First-principles data

[r2SCAN with HSE06 band edges] BeAl₂SiN₄ (space group I4̄2m), N vacancy, in the growth regime where the defect forms most readily: defect formation energy at mid-gap = 1.35 eV
[r2SCAN+rVV10 with HSE06 band edges] wurtzite CdSe (space group P6₃mc), native Cd interstitial (remark: further charges may be stable): trap level E_t − E_v (2+/+) = 1.33 eV, trap depth E_c − E_t (2+/+) = 0.26 eV, trap level E_t − E_v (+/0) = 1.56 eV, trap depth E_c − E_t (+/0) = 0.02 eV
[r2SCAN+rVV10] Ba(OH)I (space group Pnma), (101) surface, ending in I over H: specific surface energy = 0.30 J m⁻²
[r2SCAN with HSE06 band edges] NaCdAs (space group Pnma), Cd-on-Na antisite defect, in the growth regime where the defect forms most readily: formation energy in the +1 charge state with the Fermi level at the valence band maximum = 0.11 eV, formation energy in the 0 charge state with the Fermi level at the valence band maximum = 0.34 eV
[HSE06] Y₂Au₅F₂₁(010) surface (space group P2/c), terminated by 2 F, with 2 F, Au, 2 F, Au₂F₄ and 2 F beneath, from the bulk band edges: electron affinity (EA) = 7.51 eV
[HSE06] cassiterite (SnO₂), Sn vacancy neighboring Nb substituting for Sn (remark: Nb_Sn–v_Sn can rearrange into a lower defect; v_Sn(-4) may not be converged; v_Sn can rearrange into a lower defect): E_b (Fermi energy at the conduction band edge, isolated defects minus complex) = 3.20 eV
[HSE06] zavaritskite (BiOF) (space group P4/nmm), (101) face, Bi-terminated, with O beneath, from the bulk band edges: electron affinity (EA) = 1.51 eV
[r2SCAN+rVV10] SnSe (space group Cmcm): calculated energy band gap of an isolated layer = 1.84 eV, calculated E_g,dir (monolayer) = 2.14 eV, calculated monolayer bandgap with SOC = 1.79 eV
[r2SCAN with HSE06 band edges] kesterite Cu₂ZnSnS₄, Al substituting for Sn: trap level E_t − E_v (0/-) = 0.06 eV, trap depth E_c − E_t (0/-) = 1.25 eV
[HSE06] ordered Zr₀.₅Ti₀.₅O₂ (space group P2/c), native Ti interstitial (remark: further charges may be stable): trap level E_t − E_v (4+/3+) = 3.20 eV, trap depth E_c − E_t (4+/3+) = 1.55 eV, trap level E_t − E_v (3+/2+) = 3.45 eV, trap depth E_c − E_t (3+/2+) = 1.29 eV, trap level E_t − E_v (2+/+) = 3.97 eV, trap depth E_c − E_t (2+/+) = 0.77 eV
[HSE06] Si2N2O (space group Cmc21), F on O's site next to P on Si's site: defect magnetic moment μ in the q = +2 state = 0 μB, defect magnetic moment μ in the q = +1 state = 1 μB, defect magnetic moment μ in the q = 0 state = 0 μB, defect magnetic moment μ in the q = -2 state = 0 μB
[r2SCAN] HfCuGa (space group P63/mmc), (10-12) surface, ending in CuGa over 2 Hf: E_vac − E_F = 4.09 eV
[HSE06] CsTaB₂O₆ (space group Pmn2₁), O vacancy, Wyckoff position 2a (0, 0.04, 0.38) (remark: further charges may be stable): trap level E_t − E_v (2+/+) = 4.33 eV, trap depth E_c − E_t (2+/+) = 0.60 eV
[r2SCAN with HSE06 band edges] BaSm₂PtO₅ (space group P4/mbm), Pt-on-Sm antisite defect (remark: further charges may be stable; 4f levels left out): trap level E_t − E_v (-/2-) = 2.23 eV, trap depth E_c − E_t (-/2-) = 1.67 eV, trap level E_t − E_v (2-/3-) = 2.58 eV, trap depth E_c − E_t (2-/3-) = 1.31 eV
[r2SCAN with HSE06 band edges] Na₆MgS₄ (space group P6₃mc), Li substituting for Mg, in the growth regime where the defect forms most readily: formation energy in the +1 charge state with the Fermi level at the valence band maximum = 0.34 eV, formation energy in the 0 charge state with the Fermi level at the valence band maximum = 0.77 eV, formation energy in the -1 charge state with the Fermi level at the valence band maximum = 2.00 eV
[r2SCAN with HSE06 band edges] SrGeTeO₆ (space group P312), F substituting for O: ZPL position for hole capture by a center of charge 0 = 3.88 eV, relaxation energy for hole capture in charge state 0 = 1.71 eV, average phonon energy for hole capture in charge state 0 = 56 meV, lower-bound Huang-Rhys factor for capture of a hole by the defect with charge 0 = 30.8, classical barrier for nonradiative hole capture in charge state 0 = 0.69 eV, free-to-bound emission peak (radiative hole capture, initial q = 0) = 2.17 eV